Simulation summary

Zn6S5Te (space group R3, #146)
functional: DFT-r2SCAN
lattice constant a: 6.738 Å
lattice constant c: 19.16 Å

Y6In2CO (space group Fm-3m, #225)
functional: DFT-r2SCAN
lattice constant a: 9.682 Å

CdSn3Se4 (space group R-3m, #166)
functional: DFT-r2SCAN
lattice constant a: 4.212 Å
lattice constant c: 40.96 Å
density: 6.209 g/cm³
mean distance to the nearest neighbour: 2.954 Å
shortest distance between two atoms: 2.883 Å

MgPd3Au3 (space group P63/m, #176), silver substitutional on palladium, 1 in 12
functional: DFT-r2SCAN
lattice constant a: 7.488 Å
lattice constant c: 4.721 Å
mean distance from the doped site to its 12 nearest neighbours: 2.863 Å
change in volume per atom: 0.589 %

rocksalt lead telluride (space group Fm-3m, #225), sodium substitutional on lead, 1 in 16
functional: DFT-r2SCAN
lattice constant a: 6.510 Å
mean distance from the doped site to its 6 nearest neighbours: 3.257 Å
change in volume per atom: -1.206 %

Mn3FeAl4 (space group P4/mmm), Ru substituting for Fe, 1 in 4
functional: DFT-PBEsol
lattice constant a: 2.846 Å
lattice constant c: 12.19 Å
mean distance from the doped site to its 8 nearest neighbours: 2.485 Å
change in volume per atom: 1.034 %

HfZr2PtSe8 (space group P2/m, #10), tellurium substitutional on selenium (next to 2 Pt and 1 Zr), 1 in 16
functional: r2SCAN+D3(BJ)
lattice constant a: 6.195 Å
lattice constant b: 3.781 Å
lattice constant c: 12.67 Å
mean distance from the doped site to its 3 nearest neighbours: 2.759 Å
change in volume per atom: 2.413 %

Hf3Si2 (space group P4/mbm, #127)
functional: DFT-r2SCAN
lattice constant a: 6.991 Å
lattice constant c: 3.659 Å
experimental value: a = 7 Å (U3Si2 type)

Mg2CdS2Se (space group Cmc21, #36), beryllium substitutional on magnesium, 1 in 12
functional: DFT-HSE06
lattice constant a: 12.34 Å
lattice constant b: 7.080 Å
lattice constant c: 6.619 Å
mean distance from the doped site to its 4 nearest neighbours: 2.206 Å
change in volume per atom: -2.415 %

monoclinic V6C5 (space group C2/m, #12)
functional: DFT-r2SCAN
lattice constant a: 5.090 Å
lattice constant b: 8.781 Å
lattice constant c: 5.067 Å

AuAg12Sn3 (space group Amm2, #38)
functional: DFT-r2SCAN
lattice constant a: 4.805 Å
lattice constant b: 11.94 Å
lattice constant c: 10.28 Å

Hf3NbMn8 (space group R3m, #160)
functional: DFT-PBEsol
lattice constant a: 4.845 Å
lattice constant c: 23.71 Å

La2Rh3AuGa4 (space group P-4m2)
functional: DFT-r2SCAN
lattice constant a: 4.315 Å
lattice constant c: 10.36 Å

Cs2BaCd2Se4 (space group C2/m, #12), antimony substitutional on selenium (3-fold site), 1 in 12
functional: DFT-HSE06
lattice constant a: 17.54 Å
lattice constant b: 4.572 Å
lattice constant c: 8.767 Å
mean distance from the doped site to its 3 nearest neighbours: 2.902 Å
change in volume per atom: 1.256 %

RuAg2O2F4 (space group C2/m, #12)
functional: rev-vdW-DF2
remark: doubtful
lattice constant a: 9.826 Å
lattice constant c: 5.367 Å

15R-zinc sulfide
functional: DFT-r2SCAN
lattice constant a: 3.806 Å
lattice constant c: 46.80 Å
experimental value: a = 3.82, c = 46.8 Å (15R, hexagonal axes)

Ra2YOsO6 (space group Fm-3m, #225)
functional: DFT-r2SCAN
remark: not the ground state
lattice constant a: 8.461 Å

LiNbO3-type lithium tantalate, barium substitutional on tantalum, 1 in 8
functional: DFT-r2SCAN
lattice constant a: 5.212 Å
lattice constant c: 14.04 Å
mean distance from the doped site to its 6 nearest neighbours: 2.463 Å
change in volume per atom: 4.583 %

BaSr2Cu (space group R3m, #160), sodium substitutional on strontium (site 1 of 2), 1 in 14
functional: DFT-r2SCAN
lattice constant a: 4.448 Å
lattice constant c: 32.41 Å
mean distance from the doped site to its 3 nearest neighbours: 2.978 Å
change in volume per atom: -1.496 %

Hg3Zn2Se5 (space group Cm)
functional: DFT-r2SCAN
lattice constant a: 14.00 Å
lattice constant b: 4.201 Å
lattice constant c: 10.35 Å

BaRhPt2Ga4 (space group R-3m, #166)
functional: DFT-r2SCAN
lattice constant a: 4.266 Å
lattice constant c: 29.20 Å
density: 9.842 g/cm³
mean distance to the nearest neighbour: 2.695 Å
shortest distance between two atoms: 2.597 Å

Pb2STe (space group Pmc21, #26), indium substitutional on lead (6-fold site), 1 in 16
functional: DFT-r2SCAN
lattice constant a: 4.293 Å
lattice constant b: 7.489 Å
lattice constant c: 8.195 Å
change in volume per atom: 0.145 %

cubic double perovskite strontium aluminum tantalate, silver substitutional on strontium, 1 in 8
functional: DFT-r2SCAN
lattice constant a: 7.777 Å
mean distance from the doped site to its 12 nearest neighbours: 2.789 Å
change in volume per atom: -0.390 %

InAl2PAs2 (space group P3m1), Sn substituting for Al (site 4 of 4), 1 in 16
functional: DFT-r2SCAN
lattice constant a: 4.074 Å
lattice constant c: 20.10 Å
mean distance from the doped site to its 4 nearest neighbours: 2.632 Å
change in volume per atom: 1.183 %

BaBr2 (space group P31m), La substituting for Ba (site 1 of 2), 1 in 9
functional: DFT-r2SCAN
lattice constant a: 8.564 Å
lattice constant c: 4.735 Å
mean distance from the doped site to its 9 nearest neighbours: 3.223 Å
change in volume per atom: -2.389 %

In3GaPAs3 (space group Cm, #8)
functional: DFT-r2SCAN
lattice constant a: 7.262 Å
lattice constant b: 4.198 Å
lattice constant c: 13.84 Å
density: 5.274 g/cm³
mean distance to the nearest neighbour: 2.545 Å
mean distance from In to its 4 nearest neighbours: 2.598 Å

Cs3Bi2Br9 (cesium bismuth bromide) (space group P-3m1, #164), iodine substitutional on bromine (next to 1 Bi), 1 in 18
functional: DFT-r2SCAN
lattice constant a: 8.063 Å
lattice constant c: 10.01 Å
mean distance from the doped site to its nearest neighbour: 2.948 Å
change in volume per atom: 1.567 %

ScZrPd4Ga2 (space group P-6m2, #187)
functional: DFT-r2SCAN
lattice constant a: 4.283 Å
lattice constant c: 8.565 Å

Ag3Ga2AlSe6 (space group I-4), Ge substituting for Ga (site 2 of 3), 1 in 4
functional: DFT-r2SCAN
lattice constant a: 6.019 Å
lattice constant c: 33.35 Å
mean distance from the doped site to its 4 nearest neighbours: 2.540 Å
change in volume per atom: 1.557 %

MgGa2Te4 (space group R-3m)
functional: HSE06+D3
lattice constant a: 4.216 Å
lattice constant c: 42.14 Å
density: 5.176 g/cm³
mean distance to the nearest neighbour: 2.625 Å
mean spacing of the layers: 14.05 Å

alpha-boron, substitutional phosphorus atom (7-fold site), 1 in 48
functional: DFT-r2SCAN
lattice constant a: 4.931 Å
lattice constant c: 12.52 Å
mean distance from the doped site to its 7 nearest neighbours: 2.027 Å
change in volume per atom: 2.899 %

RbIn5S8 (space group C2/m, #12), arsenic substitutional on sulfur (site 4 of 4), 1 in 16
functional: DFT-r2SCAN
lattice constant a: 19.30 Å
lattice constant b: 3.903 Å
lattice constant c: 9.269 Å
mean distance from the doped site to its 3 nearest neighbours: 2.728 Å
change in volume per atom: 0.983 %